With RPBE, we obtain for an isolated sheet of In$_{3}$GaS$_{4}$ (remark: doubtful: it includes the strain energy of another functional's geometry) an energy of mixing from InS and GaS as such sheets of 16.63 meV/atom.